First-principles data

At the HSE06 level, a C–Sb defect pair (C(i)–Sb(Si)) in diamond cubic Si (Fd-3m, cubic) (charge 0, spin 1/2, about Cs symmetry, nucleus: Si with 1 C at 1.80 Å and 3 Si at 2.33 to 2.41 Å, 3.08 Å from the atom with the most spin) (remark: the isotropic part lacks core polarization) shows an isotropic ²⁹Si hyperfine parameter A_iso of -58.2 MHz and a ²⁹Si anisotropic hyperfine parameter b (with A∥ = a + 2b) of -1.52 MHz.
At the r2SCAN on HSE06 geometries level, Ni incorporated on the Si sublattice in 4H-SiC (4H polytype, charge +1, spin 1/2, on the hexagonal site of Si, about Cs symmetry, nucleus: Si with 4 C at 1.87 to 1.90 Å, 3.13 Å from the atom with the most spin) (remark: the isotropic part lacks core polarization) shows an isotropic ²⁹Si hyperfine parameter A_iso of -14.8 MHz and a ²⁹Si anisotropic hyperfine parameter b (with A∥ = a + 2b) of -1.97 MHz.